Calculated properties

Compound & Case & Theory & Remark & ΔE_rxn from the separated reactants to the separated products [eV] \\
\hline
low-cristobalite SiO2(101) with 4.9 single silanol groups per square nanometre & reaction O-BCl2* + NH3 → O-BCl(NH2)* + HCl (co-reactant's ligand exchange; following O-H* + BCl3 → O-BCl2* + HCl; the grafted B is bonded to one O of the surface), 1.63 nm² supercell & r²SCAN+rVV10 & not checked against measurements; other bonds change too & -0.36 \\